DFT results

Compound, System, Method, Remark, Result
B substituting for Si at the metastable form of the coincidence interface of C54 TiSi2(001) with N-terminated wurtzite AlN(000-1), "substituting for Si 1.7 Å from the interface plane, one solute atom per 0.79 nm², matched at 4:9 surface cells, rotated by 0.1°, AlN strained by 2.5% and 1.9%, with a the shortest axis and c the longest", r²SCAN, "not checked against measurements; an idealized interface, with no sites tried inside the AlN; the clean interface may be only metastable; the solute relaxes over 1 Å off that site", segregation energy from a substitutional site in bulk TiSi2 (negative if bound) -1.01 eV
Ti-site Al at the (131) twin boundary in the C54 phase of TiSi2, "substituting on the most compressed Ti site, one solute atom per 0.73 nm², with a the shortest axis and c the longest", r²SCAN, not checked against measurements, segregation energy from a substitutional site in bulk TiSi2 (negative if bound) 0.22 eV
Ti substituting for Si at the coincidence interface of C54 TiSi2(001) with bcc Ta(110), "one antisite atom per 1.18 nm², matched at 6:15 surface cells, rotated by 10.7°, Ta strained by 1.6% and 0.2%, with a the shortest axis and c the longest", PBEsol, "not checked against measurements; an idealized interface, with no sites tried inside the Ta", segregation energy from a substitutional site in bulk TiSi2 (negative if bound) (most stable site) -1.85 eV
C substituting for Si at the coincidence interface of C54 TiSi2(001) with Si-terminated 3C-SiC(111), "substituting for Si 2.0 Å from the interface plane, one solute atom per 0.59 nm², matched at 3:7 surface cells, rotated by 10.7°, SiC strained by 1.6% and 1%, with a the shortest axis and c the longest", r²SCAN, "not checked against measurements; an idealized interface, with no sites tried inside the SiC; the solute relaxes over 1 Å off that site", segregation energy from a substitutional site in bulk TiSi2 (negative if bound) -1.49 eV
As substituting for Si at the coincidence interface of C54 TiSi2(001) with two sheets of graphene, "one solute atom per 0.59 nm², matched at 1:4 surface cells, rotated by 0.1°, graphene strained by -2.8% and -3.4%, with a the shortest axis and c the longest", RPBE+D4, "not checked against measurements; an idealized interface, with no sites tried inside the graphene", segregation energy from a substitutional site in bulk TiSi2 (negative if bound) (most stable site) -0.81 eV
S substituting for Ti at the metastable form of the coincidence interface of C54 TiSi2(001) with N-terminated TiN(111), "interfacial area of 1.38 nm² per solute, 7:19 surface-cell matching, rotated 4.2°, strains of -3.1% and -3.6% applied to TiN, a the shortest and c the longest lattice axis", PBEsol, "not checked against measurements; an idealized interface, with no sites tried inside the TiN; the clean interface may be only metastable; the solute relaxes over 1 Å off that site", segregation energy from a substitutional site in bulk TiSi2 (negative if bound) (most stable site) -2.16 eV
Sb replacing Si at the coherent interface between C54-TiSi2(001) and O-terminated α-quartz SiO2(0001), "substituting on the most open Si site, one solute atom per 0.59 nm², matched at 1:1 surface cells, rotated by 0.1°, SiO2 strained by -2.9% and -3.4%, with a the shortest axis and c the longest", r²SCAN, "not checked against measurements; an idealized interface, with no sites tried inside the SiO2", segregation energy from a substitutional site in bulk TiSi2 (negative if bound) -1.07 eV
Si substituting for Ti at the coincidence interface of C54 TiSi2(001) with Ta-terminated WC-type TaN(0001), "a single antisite atom per 1.38 nm², 7:19 in-plane cell ratio, misoriented by 4.2°, TaN strained -1.2%/-1.8%, shortest axis taken as a and longest as c", r²SCAN, "not checked against measurements; an idealized interface, with no sites tried inside the TaN; the host has moments that may be an artifact", segregation energy from a substitutional site in bulk TiSi2 (negative if bound) (most stable site) -3.43 eV